Calculations on amorphous Ta0.68Si0.13Ti0.13Ga0.06Ox with r2SCAN+rVV10 (remark: a learned potential made the glass) yield a density (d) of 6.299 g cm⁻³, a modulus of elasticity in tension of 84.804 GPa, an average number of nearest neighbors per cation of 5.282, an average nearest-neighbor bond length of 1.912 Å and an E_form of -2.990 eV per atom.

With r2SCAN+rVV10, we obtain for amorphous Te0.46Ge0.36As0.18 (remark: a learned potential made the glass) a mass per unit volume of 5.30 g cm⁻³.

With r2SCAN+rVV10, we obtain for amorphous Se0.67Te0.18Ge0.15 (remark: a learned potential made the glass) a density (d) of 4.490 g cm⁻³, a modulus of elasticity in tension of 14.104 GPa, a mean coordination number of 2.327, an average nearest-neighbor bond length of 2.444 Å and an E_form of -0.044 eV per atom.

Calculations on amorphous Se0.43Sb0.36Ge0.21 with r2SCAN+rVV10 (remark: a learned potential made the glass) yield a density (d) of 5.218 g cm⁻³, a modulus of elasticity in tension of 26.140 GPa, a mean coordination number of 2.877, an average nearest-neighbor bond length of 2.622 Å and an E_form of -0.079 eV per atom.

Calculations on amorphous Se0.52Ge0.26As0.17Ga0.05 with r2SCAN+rVV10 (remark: a learned potential made the glass) yield a density (d) of 4.535 g cm⁻³, a modulus of elasticity in tension of 24.911 GPa, a mean coordination number of 2.847, an average nearest-neighbor bond length of 2.423 Å and an E_form of -0.173 eV per atom.

Calculations on amorphous Te0.697Se0.113Sb0.11Ge0.08 with a learned potential yield a mass per unit volume of 5.584 g cm⁻³, an atomic density (N) of 28.732 atoms/nm³ and a mean coordination number of 2.631.

Calculations on amorphous Sn0.54Ga0.21Al0.13In0.12Ox with r2SCAN+rVV10 (remark: a learned potential made the glass) yield a density (d) of 6.028 g cm⁻³, a modulus of elasticity in tension of 121.189 GPa, an average number of nearest neighbors per cation of 5.438, an average nearest-neighbor bond length of 2.019 Å and an E_form of -1.962 eV per atom.

Calculations on amorphous silicon titanium oxide (Ti/(Si+Ti) = 0.08) with r2SCAN+rVV10 (remark: a learned potential made the glass) yield a density (d) of 2.273 g cm⁻³, a modulus of elasticity in tension of 65.691 GPa, an average number of nearest neighbors per cation of 4.025, an average nearest-neighbor bond length of 1.637 Å and an E_form of -2.992 eV per atom.

With r²SCAN, we obtain for amorphous calcium-zirconium-magnesium (70 at.% Ca, 20 at.% Zr and 10 at.% Mg) (remark: a learned potential made the glass; the alloy has partly unmixed) a mass per unit volume of 2.18 g cm⁻³.

With r2SCAN+rVV10, we obtain for amorphous Zr0.44Hf0.37Ta0.19Ox (remark: a learned potential made the glass) a mass per unit volume of 7.57 g cm⁻³.

With r2SCAN+rVV10, we obtain for amorphous Zr0.6Ta0.4Ox (remark: a learned potential made the glass) a density (d) of 6.682 g cm⁻³, a modulus of elasticity in tension of 123.848 GPa, an average number of nearest neighbors per cation of 6.331, an average nearest-neighbor bond length of 2.085 Å and an E_form of -3.393 eV per atom.

With r2SCAN+rVV10, we obtain for amorphous In17Sb12Te63Se8 (remark: a learned potential made the glass) a mass per unit volume of 5.75 g cm⁻³.